First-principles data

* rhombohedral CdZn3Te4 (space group R3m), aluminum-for-cadmium substitution, 1/4 substitution: r2SCAN+SOC (remark: doubtful: it includes the strain energy of another functional's geometry) ΔE_sub 1.19 eV
* stannite Cu2HgSnSe4, titanium-for-copper substitution, 1/8 substitution: r²SCAN ΔE_sub -0.38 eV
* rock-salt ZrN (space group Fm-3m), cerium-for-zirconium substitution, 1/16 substitution: PET-OMat-S (machine-learned potential) ΔE_sub 0.71 eV
* cubic Ti3Zn3N (space group Fd-3m), cobalt-for-zinc substitution (6-fold site), 1/12 substitution: GGA-PBEsol ΔE_sub 0.15 eV
* monoclinic Sr3SiCl2 (space group C2/m), sulfur-for-chlorine substitution, 1/10 substitution: LDA (remark: doubtful: it includes the strain energy of another functional's geometry) ΔE_sub -0.25 eV
* tetragonal RhHg2 (space group P4/mmm), cadmium-for-mercury substitution, 1/16 substitution: GGA-PBEsol ΔE_sub -0.15 eV
* trigonal SnGe2Si5 (space group P3m1), cobalt-for-silicon substitution (site 4 of 10), 1/30 substitution: HSE06 ΔE_sub 2.35 eV
* 2H-BaNiO3, silicon-for-oxygen substitution, 1/18 substitution: r2SCAN+rVV10 ΔE_sub 1.42 eV
* Zr2Ti3Ir (space group R-3m), Hf substituting for Ti, 1 in 12: HSE06 ΔE_sub 0.34 eV
* CaTiF6 (space group C2/m), Lu substituting for Ca, 1 in 4: WC ΔE_sub -0.04 eV
* In3Ga3Al2Sb8 (space group Cm), Pb substituting for Ga (site 1 of 3), 1 in 9: SCAN+rVV10 (remark: doubtful: it includes the strain energy of another functional's geometry) ΔE_sub 0.67 eV
* orthorhombic Sc4As3Te (space group Cmmm), molybdenum-for-scandium substitution (next to 5 As and 1 Te), 1/16 substitution: r2SCAN+SOC (remark: doubtful: it includes the strain energy of another functional's geometry) ΔE_sub 4.12 eV
* hexagonal HfRh6Ge3P (space group P-6m2), gallium-for-germanium substitution, 1/9 substitution: GGA-PBEsol ΔE_sub 0.03 eV
* gamma-TiAl (space group P4/mmm), chromium-for-titanium substitution, 1/16 substitution: PET-OMat-S (machine-learned potential) ΔE_sub 0.85 eV
* tetragonal Ir3Si (space group I4/mcm), tantalum-for-iridium substitution (13-fold site), 1/24 substitution: MACE-MPA-0 (machine-learned potential) ΔE_sub -0.96 eV
* Zr3NiO (space group Cmcm), Si substituting for Ni, 1 in 6: r²SCAN ΔE_sub -0.66 eV